Computed values

* antimony at the sigma-3 (110) CSL twist boundary of body-centred cubic Mo, solute coverage of one atom per 0.84 nm²: r²SCAN (remark: only its sign was checked against measurements) free-surface minus interface segregation energy per solute atom (Rice-Wang, negative = embrittling), with the most stable site on either fracture surface -2.55 eV, Δ(2γ_int), solute at its most stable site on either fracture surface -0.48 J m⁻²
* Si at the Al Σ11 (332) symmetric tilt GB with [1-10] tilt axis (fcc), solute coverage of one atom per 1.12 nm²: RPBE (remark: only its sign in r2SCAN was checked against measurements) change in Griffith work of interfacial separation per solute atom (Rice-Wang, negative if embrittling), solute kept at the site where cleavage finds it 0.01 eV
* O at the Σ17 (530)[001] STGB in bcc W, solute coverage of one atom per 0.88 nm²: GGA-PBEsol (remark: only its sign in r2SCAN was checked against measurements) change in Griffith work of interfacial separation per solute atom (Rice-Wang, negative if embrittling), solute kept at the site where cleavage finds it -2.23 eV
* grain-boundary In in fcc Cu (Σ7 twist, (111) plane), solute coverage of one atom per 1.16 nm²: r²SCAN (remark: only its sign was checked against measurements) free-surface minus interface segregation energy per solute atom (Rice-Wang, negative = embrittling), with the most stable site on either fracture surface -0.99 eV, Δ(2γ_int), solute at its most stable site on either fracture surface -0.14 J m⁻²
* Mg at the fcc Ir Σ9 (114)[1-10] symmetric tilt GB, solute coverage of one atom per 1.25 nm²: RPBE (remark: only its sign in r2SCAN was checked against measurements; the parted cell's thin grains changed as it relaxed) free-surface minus interface segregation energy per solute atom (Rice-Wang, negative = embrittling), with the most stable site on either fracture surface -0.50 eV
* F solute at the coincidence interface between Ru(0001) and Ti(0001), A = 1.01 nm² per solute, coincidence lattice of 16:13 surface meshes, azimuthal rotation 13.9°, Ti strained by 2.2% and 2.2%: r²SCAN (remark: this method missed its lab check; an idealized interface, with no sites tried inside the Ti; a lower structure may exist; a lower, rearranged form isn't counted; the conductor would break within itself first) ΔW_sep per solute atom (Rice-Wang), solute on the Ti fracture surface, negative for embrittlement -2.08 eV, change in work of separation per unit area (solute on the Ti fracture surface) -0.33 J m⁻²
* Cr at the coincidence interface of Cu(111) with N-terminated WC-type TaN(0001), one solute atom per 0.66 nm², matched at 4:3 surface cells, rotated by 30°, TaN strained by -0.6% and -0.6%: GGA-PBEsol (remark: the same calculation in r2SCAN missed its lab check; an idealized interface, with no sites tried inside the TaN; the two sides sheared, so it depends on the coverage; the fracture surfaces are metastable) Δ(2γ_int) per solute atom in the Rice-Wang model, solute on the TaN fracture surface (negative = embrittling) -0.92 eV
* Br at the coincidence interface of Cu(111) with N-terminated TiN(111), one solute atom per 0.66 nm², matched at 4:3 surface cells, rotated by 30°, TiN strained by -2.4% and -2.4%: r²SCAN (remark: this method missed its lab check; an idealized interface, with no sites tried inside the TiN) Δ(2γ_int) per solute atom in the Rice-Wang model, solute on the TiN fracture surface (negative = embrittling) -3.94 eV, W_sep(segregated) − W_sep(clean) per unit area, solute on the TiN fracture surface -0.95 J m⁻²
* gallium at the (10-11)[1-210] symmetric tilt grain boundary in hcp ruthenium, solute coverage of one atom per 0.66 nm²: RPBE (remark: only its sign in r2SCAN was checked against measurements) free-surface minus interface segregation energy per solute atom (Rice-Wang, negative = embrittling), with the most stable site on either fracture surface -1.02 eV
* Zr at the Cu(111)/Ti(0001) coincidence interface, A = 0.66 nm² per solute, coincidence lattice of 4:3 surface meshes, azimuthal rotation 30°, Ti strained by -0.6% and -0.6%: GGA-PBEsol (remark: the same calculation in r2SCAN missed its lab check; an idealized interface, with no sites tried inside the Ti; the conductor would break within itself first) ΔW_sep per solute atom (Rice-Wang), solute on the Ti fracture surface, negative for embrittlement 0.49 eV
* Mg at the coherent interface of Ir(111) with Ru(0001), one solute atom per 0.77 nm², matched at 1:1 surface cells, rotated by 0°, Ru strained by 0.5% and 0.5%: GGA-PBEsol (remark: the same calculation in r2SCAN missed its lab check; an idealized interface, with no sites tried inside the Ru; the conductor would break within itself first) ΔW_sep per solute atom (Rice-Wang), solute on the Ru fracture surface, negative for embrittlement -0.30 eV
* Cu substituting for Co at the coincidence interface of Si-terminated CoSi2(111) with bcc Ta(110), one solute atom per 1.22 nm², matched at 5:8 surface cells, rotated by 24.7°, Ta strained by 0.5% and -1.5%: r²SCAN (remark: this method missed its lab check; an idealized interface, with no sites tried inside the Ta; the conductor would break within itself first) Δ(2γ_int) per solute atom in the Rice-Wang model, solute on the CoSi2 fracture surface (negative = embrittling) -0.63 eV, W_sep(segregated) − W_sep(clean) per unit area, solute on the CoSi2 fracture surface -0.08 J m⁻²
* interfacial P replacing Al in the CSL-matched Al3Sc/3C-SiC (111)/(111) interface with Si-terminated 3C-SiC, 1.16 nm² of interface per solute atom, surface cell ratio 4:13, relative rotation 13.9°, residual SiC strain 4.1% / 4.1%: r²SCAN (remark: this method missed its lab check; an idealized interface, with no sites tried inside the SiC; the conductor would break within itself first; includes a transfer of charge that parted faces wouldn't have) Δ(2γ_int) per solute atom in the Rice-Wang model, solute on the SiC fracture surface (negative = embrittling) 0.19 eV, W_sep(segregated) − W_sep(clean) per unit area, solute on the SiC fracture surface 0.03 J m⁻²
* Mg at the coincidence interface of Rh(111) with N-terminated TiN(111), one solute atom per 1.00 nm², matched at 16:13 surface cells, rotated by 13.9°, TiN strained by -0.4% and -0.4%: RPBE (remark: the same calculation in r2SCAN missed its lab check; an idealized interface, with no sites tried inside the TiN) Δ(2γ_int) per solute atom in the Rice-Wang model, solute on the TiN fracture surface (negative = embrittling) -0.20 eV
* Ge at the metal/ceramic-type coincidence boundary joining Cu(111) to the Si-terminated (111) face of 3C-SiC, 0.72 nm² of interface per solute atom, surface cell ratio 13:9, relative rotation 13.9°, residual SiC strain -1.4% / -1.4%: GGA-PBEsol (remark: the same calculation in r2SCAN missed its lab check; an idealized interface, with no sites tried inside the SiC; the conductor would break within itself first; includes a transfer of charge that parted faces wouldn't have) Δ(2γ_int) per solute atom in the Rice-Wang model, solute on the SiC fracture surface (negative = embrittling) -1.24 eV
* W solute at the Ir(111)∥bcc-Ta(110) CSL interface, A = 0.77 nm² per solute, coincidence lattice of 6:5 surface meshes, azimuthal rotation 19.5°, Ta strained by 0.8% and -1.3%: RPBE (remark: the same calculation in r2SCAN missed its lab check; an idealized interface, with no sites tried inside the Ta; the conductor would break within itself first) ΔW_sep per solute atom (Rice-Wang), solute on the Ta fracture surface, negative for embrittlement 2.75 eV
* substitutional Sn on the Cu sublattice at the Al-terminated θ-CuAl2(001)/TiN(001) coincidence interface, 0.72 nm² of interface per solute atom, surface cell ratio 1:4, relative rotation 0°, residual TiN strain 0.3% / 0.3%: r²SCAN (remark: this method missed its lab check; an idealized interface, with no sites tried inside the TiN) Δ(2γ_int) per solute atom in the Rice-Wang model, solute on the TiN fracture surface (negative = embrittling) -0.51 eV, W_sep(segregated) − W_sep(clean) per unit area, solute on the TiN fracture surface -0.11 J m⁻²
* Zn at the coincidence interface of Mo(110) with β-Si3N4(0001), one solute atom per 1.05 nm², matched at 15:2 surface cells, rotated by 19.5°, Si3N4 strained by 3.6% and 1.5%: r²SCAN (remark: this method missed its lab check; an idealized interface, with no sites tried inside the Si3N4; the fracture surfaces are metastable) ΔW_sep per solute atom (Rice-Wang), solute on the Mo fracture surface, negative for embrittlement -0.24 eV, change in work of separation per unit area (solute on the Mo fracture surface) -0.04 J m⁻²
* Be at the coincidence interface of Cu(111) with bcc Ta(110), one solute atom per 0.78 nm², matched at 14:10 surface cells, rotated by 10.2°, Ta strained by 3.1% and -2.7%: r²SCAN (remark: this method missed its lab check; an idealized interface, with no sites tried inside the Ta; the conductor would break within itself first) ΔW_sep per solute atom (Rice-Wang), solute on the Cu fracture surface, negative for embrittlement 0.29 eV, change in work of separation per unit area (solute on the Cu fracture surface) 0.06 J m⁻²
* substitutional Mn on Si sites at the MoSi2(110)/TiN(111) interface (tetragonal MoSi2, Ti-terminated TiN), 0.71 nm² of interface per solute atom, surface cell ratio 4:9, relative rotation 0.1°, residual TiN strain 0.9% / 0.6%: RPBE (remark: the same calculation in r2SCAN missed its lab check; an idealized interface, with no sites tried inside the TiN; the conductor would break within itself first) Δ(2γ_int) per solute atom in the Rice-Wang model, solute on the TiN fracture surface (negative = embrittling) 0.73 eV
* Ta at the coincidence interface of Ir(111) with Ta-terminated WC-type TaN(0001), 1.02 nm² of interface per solute atom, surface cell ratio 16:13, relative rotation 13.9°, residual TaN strain 2.7% / 2.7%: r²SCAN (remark: this method missed its lab check; an idealized interface, with no sites tried inside the TaN; the host has moments that may be an artifact; the conductor would break within itself first) Δ(2γ_int) per solute atom in the Rice-Wang model, solute on the TaN fracture surface (negative = embrittling) 3.23 eV, W_sep(segregated) − W_sep(clean) per unit area, solute on the TaN fracture surface 0.51 J m⁻²
* Zr at the coincidence boundary between Cu (111) and hexagonal wurtzite AlN (0001) terminated by Al, 0.72 nm² of interface per solute atom, surface cell ratio 13:9, relative rotation 13.9°, residual AlN strain -2.2% / -2.2%: GGA-PBEsol (remark: the same calculation in r2SCAN missed its lab check; an idealized interface, with no sites tried inside the AlN; the conductor would break within itself first) ΔW_sep per solute atom (Rice-Wang), solute on the Cu fracture surface, negative for embrittlement 0.09 eV
* Co substituting for Ni at the Σ9 (221)[1-10] symmetric tilt grain boundary in CsCl-type NiAl, one solute atom per 0.74 nm²: RPBE (remark: not checked against measurements; the cut leaves faces that lie above the crystal's plain ones) change in Griffith work of interfacial separation per solute atom (Rice-Wang, negative if embrittling), solute kept at the site where cleavage finds it 0.36 eV
* Al at the Ir(111)/TiN(001) coincidence interface, 1.02 nm² of interface per solute atom, surface cell ratio 16:11, relative rotation 4.3°, residual TiN strain 3.6% / 0.3%: RPBE (remark: the same calculation in r2SCAN missed its lab check; an idealized interface, with no sites tried inside the TiN) ΔW_sep per solute atom (Rice-Wang), solute on the Ir fracture surface, negative for embrittlement -0.19 eV
* Mg at the coincidence interface of Ru(0001) with Ti-terminated TiN(111), one solute atom per 1.01 nm², matched at 16:13 surface cells, rotated by 13.9°, TiN strained by 0.3% and 0.3%: RPBE (remark: the same calculation in r2SCAN missed its lab check; an idealized interface, with no sites tried inside the TiN; the conductor would break within itself first) ΔW_sep per solute atom (Rice-Wang), solute on the Ru fracture surface, negative for embrittlement -1.28 eV
* Al substituting for Co at the coincidence interface of Si-terminated CoSi2(111) with Si-terminated 3C-SiC(111), 1.10 nm² of interface per solute atom, surface cell ratio 9:13, relative rotation 13.9°, residual SiC strain 1.5% / 1.5%: RPBE (remark: the same calculation in r2SCAN missed its lab check; an idealized interface, with no sites tried inside the SiC; includes a transfer of charge that parted faces wouldn't have) Δ(2γ_int) per solute atom in the Rice-Wang model, solute on the SiC fracture surface (negative = embrittling) -1.27 eV
* substitutional Mg on the Rh site at the Σ3 (111)[1-10] symmetric tilt grain boundary of CsCl-type RhAl, solute coverage of one atom per 0.61 nm²: r²SCAN (remark: not checked against measurements; the fracture surfaces are metastable) change in Griffith work of interfacial separation per solute atom (Rice-Wang, negative if embrittling), solute kept at the site where cleavage finds it -1.18 eV, segregation-induced change in ideal work of fracture per unit area, solute staying at its as-cleaved site -0.31 J m⁻², E(solute at its as-cleaved free-surface site) − E(solute substituted in bulk RhAl) -2.62 eV